First-principles data

Task: estimate the optPBE-vdW result for Ag7Cu3(110) in P4mm (film thickness 4.0 Å).
Answer: electron work function 4.5 eV

Q: What does PBEsol give for Co4Ni8Cu(100) in C2/m (film thickness 3.9 Å)?
A: The electron work function is 4.5 eV.

Q: What does r2SCAN give for SrPtAl2Si(100) in I4mm (film thickness 8.4 Å)?
A: The electron work function is 3.8 eV.

Task: estimate the HSEsol+SOC result for VNiGa(11-20) in P63/mmc (film thickness 8.2 Å).
Answer: electron work function 5.1 eV

Task: estimate the PBEsol result for Y6SiTe3S2(100) in C2/m (film thickness 10.0 Å).
Answer: electron work function 2.7 eV

In the lab, RuO2 (P42/mnm) shows a work function of 4.95 eV (uniformly oxidised above 600 C).
Task: estimate the HSE06 result for rutile-type ruthenium(IV) oxide(110) (film thickness 15.8 Å).
Answer: electron work function 5.9 eV

Q: What does r2SCAN give for Ta2Fe3Co(10-10) in P63/mmc (film thickness 4.1 Å)?
A: The electron work function is 4.2 eV.

Q: What does PBEsol give for Mg2ZrRh(100) in I4/mmm (film thickness 8.6 Å)?
A: The electron work function is 3.7 eV.

Q: What does HSE06 give for Ba3Au4Cu2(001) in C2/m (film thickness 8.7 Å)?
A: The electron work function is 2.7 eV.

Q: What does SOGGA give for NpNi2Ge2(100) in I4/mmm (film thickness 4.0 Å) (remark: not the ground state)?
A: The electron work function is 4.2 eV.

Task: estimate the PBEsol result for a (100) film of TaW4Mo4 (~10 Å thick, indexed on the ordered crystal's axes, outermost Mo replaced by Ti).
Answer: electron work function 3.8 eV

Q: What does r²SCAN+rVV10 give for Sc7Co2S2(010) in Imm2 (film thickness 13.5 Å)?
A: The electron work function is 3.9 eV.

Q: What does r²SCAN+SOC give for Li2AuSn2(001) in I41/amd (film thickness 14.7 Å)?
A: The electron work function is 3.9 eV.

Q: What does HSE06 give for Zr2Ga(10-10) in P63/mmc (film thickness 16.7 Å)?
A: The electron work function is 3.7 eV.

Task: estimate the WC result for LaRh2CoGa4(11-20) in R-3m (film thickness 10.4 Å).
Answer: electron work function 3.9 eV

Q: What does rVV10 give for a sheet of NbCrS5 in P21/m (2 layers)?
A: The electron work function is 5.1 eV.